Calculated properties

Co₄NiRu₂ (#160)
functional: MACE-MPA-0 (machine-learned potential)
volume: 12.0 Å³/atom

D022 niobium trialuminide
functional: MGGAC
average DOS within approximately ±0.2 eV of the Fermi level: 0.148 states/eV per atom